formula  space group  case  theory  remark  result
Ag2CuZn3  Cmmm  (010) surface, 12.6 Å film  WC  -  work function 4.5 eV
MgScTaO5  Amm2  S substituting for O (site 2 of 6), 1 in 30  r2SCAN+rVV10  doubtful: it includes the strain energy of another functional's geometry  ΔE$_{sub}$ 4.7 eV
Ba$_2$Au$_3$CuAs$_4$  C222  silver replacing gold (5-fold site), 1 in every 9 substituted  PET-OMAD-S (machine-learned potential)  -  ΔE$_{sub}$ 0.3 eV
Co4PtAl5  P4/mmm  (110) surface, 4.0 Å film  DFT-PBEsol  -  γ$_{surf}$ 2.3 J m⁻²
AlB$_3$P$_4$  R3m  neutral boron-on-phosphorus antisite (site 3 of 4), simulation box of 32 atoms  DFT-PBEsol  -  DOS within ~0.4 eV of E$_F$ 0.079 states/eV per atom
(10-10)-oriented Hf$_2$GaN surface  P6$_3$/mmc  8.3 Å thick layer  r2SCAN+SOC  -  work function 4.0 eV
Li$_2$HfF$_6$  P-31m  neutral nitrogen at an interstitial site, 27-site supercell, all Δμ = 0 relative to the elemental phases  DFT-PBEsol  -  defect formation enthalpy ΔH$_f$ 6.1 eV
(100)-oriented Pb$_2$HgS$_3$ surface  C2/m  18.0 Å thick layer  DFT (r2SCAN)  -  ionization energy 4.7 eV
CaSc$_2$Pd$_2$  P4/mbm  -  DFT-PBEsol  -  lowest zone-center optical phonon frequency (negative if imaginary) 69.52 cm^-1
(10-10)-oriented GdAuSn surface  P6$_3$mc  4.0 Å thick layer  hybrid DFT (HSE06)  -  net magnetic moment μ 2.5 μB/atom
Ba8Sr6Ir  R-3  neutral C interstitial, 30-atom cell  DFT (r2SCAN)  -  DOS within ~0.4 eV of E$_F$ 1.138 states/eV per atom
MnBiS2Cl  Pnma  (010) surface, 5.7 Å film  DFT (r2SCAN)  not the ground state  γ$_{surf}$ 0.6 J m⁻²
Sr3LiPd3  Cmcm  -  PET-MAD-S 1.6 (machine-learned potential)  -  E$_f$ -0.6 eV per atom
Au$_4$Ag$_3$Al  P4/mmm  -  r2SCAN+D4  -  DOS within ~0.4 eV of E$_F$ 0.259 states/eV per atom
CaY$_2$Zn$_2$  P4/mbm  -  PET-OMAD-S (machine-learned potential)  -  Voigt–Reuss–Hill shear modulus 15.46 GPa; Hill-averaged Young's modulus 41.73 GPa; C11 60.82 GPa; C12 36.17 GPa; C13 40.49 GPa; C33 59.80 GPa
(110)-oriented RhPt$_4$Al$_5$ surface  P4/m  9.5 Å thick layer  hybrid DFT (HSE06)  -  calculated VBM–CBM gap 0.0 eV